First-principles data

Compound; Space group; Theory; Result
WTiIr2O8; #71; PBE; density of states within about 0.4 eV of the Fermi level 0.341 states/eV per atom
NbSiC2; #186; LDA; bulk modulus 212 GPa